Computed values

We ran ωB97M-V//PBE0-D3(BJ) on the gas-phase reaction LaI3 + H2O → LaI2(OH) + HI (remark: not checked against measurements; the saddle lies below the separated products; the reactants first form a complex; the barrier from the reactants' complex may be much higher) and found that its Δ‡H (one step, 298 K, from separated reactants) is -14.9 kJ mol⁻¹, its ΔG^‡ at 298 K, 1 bar for one step, referenced to isolated reactants is 22 kJ mol⁻¹, its ΔG^‡ at 500 K, 1 bar for one step, referenced to isolated reactants is 49 kJ mol⁻¹ and its ΔG^‡ at 700 K, 1 bar for one step, referenced to isolated reactants is 74 kJ mol⁻¹. When a Zn atom (neighbours O at 1.84, 1.87 and 1.91 Å; nearest metal Zn at 3.02 Å; 3.52 Å from the defect) at interstitial H (charge +1; as a hydroxyl; nearest metals Zn at 2.3 Å, Zn at 2.5 Å, In at 2.6 Å, Zn at 2.9 Å and In at 2.9 Å) in amorphous In-Zn oxide (In:Zn = 1:1) is calculated with DFT (r2SCAN) (remark: such values missed their lab check; a learned potential made the glass), the ⁶⁷Zn quadrupolar coupling constant C_Q is 51.9 MHz and the asymmetry ηQ of the quadrupole coupling tensor is 0.41.